Computed values

Calculations on Na3WO3F3 (space group R3) with DFT-HSE06 yield a computed band gap of 6.2 eV. Calculations on TiMoSi2C4 (space group P3m1) (at p = 4 GPa) with DFT-HSE06 yield a computed band gap of 0.0 eV. With GW (G0W0 from HSE06), we obtain for NaSc2NbO6 (space group R3) a computed band gap of 6.1 eV. With optPBE-vdW, we obtain for HfMo (space group Cmme) a computed band gap of 0.0 eV. With DFT-r2SCAN, we obtain for LaMnGa (space group P4/nmm) (remark: not the ground state) a computed band gap of 0.0 eV. With HISS, we obtain for CuAuAgIn2 (space group P3m1) a computed band gap of 0.0 eV. Calculations on CuCN (space group P6mm) with r2SCAN+D3(BJ) (remark: doubtful: it relaxed to a cell whose proportions differ from the given one's by over 8%) yield a computed band gap of 1.1 eV. With DFT-PBEsol, we obtain for CsRbAuBr (space group F-43m) (at the lattice parameters of CsRbAuI) a computed band gap of 3.0 eV. Calculations on ZrTiN2 (space group P-6) with optB86b-vdW yield a computed band gap of 0.0 eV. Calculations on NaCrTiS4 (space group Cm) (at 2.5 GPa) with DFT-PBEsol yield a computed band gap of 0.2 eV. Calculations on Sn2Se (space group Cmcm) (at 2 GPa) with LAK yield a computed band gap of 0.0 eV. Calculations on ordered Sc0.5Al0.5N (space group I41/amd) (biaxial ε∥ = -1.5%, (110) plane) with DFT (LDA) yield a computed band gap of 0.7 eV.